DFT results

We ran r²SCAN on W₂RhNi₈ in C2/m, monoclinic and found that its mean distance from the W site to its 12 nearest neighbours is 2.549 Å.